{"compound": "clean InP(110)", "system": "reaction In(CH3)3(g) → In(CH3)2* + CH3* (dissociative adsorption; In(CH3)2 goes to the P atom and CH3 to the In atom) at two top atoms that face each other across a trough (bare In and bare P), 1.47 nm² cell", "method": "r2SCAN+rVV10", "equilibrium length of the product's newly created In-P bond [Å]": 2.72, "equilibrium length of the product's newly created C-In bond [Å]": 2.19}